Calculated properties

formula; space group; system; theory; result
(101̄0)-oriented Rh₃Mn₂Sb surface; P3̄m1; t_film = 11.3 Å; r2SCAN; "electronic density of states near the Fermi level (within about 0.2 eV) 0.407 states/eV per atom; spin polarisation near the Fermi level 6.51 %; max. atomic spin moment ms 4.342 Bohr magnetons"
Ga₃MgCa₄; P4/mmm; Hg at the Ga position (HgGa) (site 1 of 3), site fraction 1/12; LDA; electronic density of states near the Fermi level (within about 0.4 eV) 0.510 states/eV per atom